DFT results

| formula | symmetry | method | absorption of a small sphere in water (400 to 700 nm) [μm²/μm³] | absorption of a small sphere in water (700 to 1350 nm) [μm²/μm³] |
|---|---|---|---|---|
| Sr2IrAgC | P4/mmm | r2SCAN | 26 | 6.6 |
| monoclinic Y4GeSbSe2 | P2/m, monoclinic | r2SCAN+rVV10 | 14 | 8.0 |
| Ba2Ag3ZnIn4 | P-4m2 | r2SCAN | 27 | 4.9 |
| monoclinic Au2Zn4Ga | C2/m, monoclinic | r2SCAN | 9.8 | 3.1 |
| tetragonal LaAgIn3 | I4mm, tetragonal | r2SCAN | 12 | 4.1 |
| rhombohedral Sc8CO3N3 | R-3m, rhombohedral | r2SCAN | 23 | 18 |
| orthorhombic ordered Ta0.5Nb0.5Au2 | Cmmm, orthorhombic | r2SCAN | 22 | 3.9 |
| monoclinic K3Sb2 | C2/c, monoclinic | r2SCAN+rVV10 | 4.3 | 2.7 |
| hexagonal Ba2Pt3Zn6 | P-62m, hexagonal | r2SCAN | 21 | 5.1 |
| monoclinic Ca3Ga2Sn4 | C2/m, monoclinic | r2SCAN | 10 | 3.7 |
| orthorhombic Pd5Ag | Cmmm, orthorhombic | r2SCAN | 18 | 3.6 |
| tetragonal FePd3Pt4 | I4/mmm, tetragonal | r2SCAN | 12 | 2.5 |
| orthorhombic Nb12Sn3Sb | Pmmm, orthorhombic | r2SCAN | 11 | 3.9 |
| Sc3Au2Zn2 | Cmmm | r2SCAN | 28 | 6.0 |
| Ni8PdS8 | Fm-3m | r2SCAN | 31 | 9.4 |
| cubic Sr4Ni | Pm-3m, cubic | r2SCAN | 46 | 6.8 |
| monoclinic Sc6CO3N2 | C2/m, monoclinic | r2SCAN | 11 | 36 |
| CaZr2Rh3 | P4/mmm | r2SCAN | 16 | 7.2 |
| BaMg11Ag | C2/m | r2SCAN | 11 | 2.7 |
| tetragonal ScMgRh2 | P4/mmm, tetragonal | r2SCAN | 20 | 7.0 |
| cubic Y3Mg3C | Fd-3m, cubic | r2SCAN | 24 | 5.6 |
| monoclinic TmFe2O4 | C2/m, monoclinic | r2SCAN+U | 3.4 | 9.1 |
| orthorhombic RhZn3 | Pmmn, orthorhombic | r2SCAN | 20 | 5.8 |
| tetragonal CrRuIr2 | P4/mmm, tetragonal | r2SCAN | 6.7 | 3.3 |
| tetragonal NdCoSi3 | I4mm, tetragonal | r2SCAN | 12 | 3.9 |
| cubic Ca2As | Fm-3m, cubic | r2SCAN+rVV10 | 9.7 | 16 |
| tetragonal PdAgAu | I4mm, tetragonal | r2SCAN | 22 | 5.7 |
| tetragonal Cu15AuAl4 | P4/mmm, tetragonal | r2SCAN | 25 | 1.4 |
| orthorhombic Lu3Cu4Ge4 | Immm, orthorhombic | r2SCAN | 11 | 5.3 |
| orthorhombic Hf2TiNiCu2Al3 | Amm2, orthorhombic | r2SCAN | 15 | 4.9 |
| ScPdPt6 | P4/mmm | r2SCAN | 13 | 3.7 |
| Rh5IrZn6 | Cmmm | r2SCAN | 21 | 6.6 |